Computed values

We ran r2SCAN with HSE06 band edges on Dy vacancy in Dy3CuGeSe7 (P63) (remark: further charges may be stable; 4f levels left out) and found that its transition level above valence band (+1/-2) is 0.41 eV, its transition level below conduction band (+1/-2) is 1.63 eV, its transition level above valence band (-2/-3) is 1.03 eV and its transition level below conduction band (-2/-3) is 1.01 eV. We ran r2SCAN with HSE06 band edges on a Mo antisite on the In site in LiInMo3O8 (P3m1, #156) (remark: further charges may be stable) and found that its transition level above valence band (+2/+1) is 0.66 eV, its transition level below conduction band (+2/+1) is 2.02 eV, its transition level above valence band (+1/0) is 1.12 eV and its transition level below conduction band (+1/0) is 1.57 eV.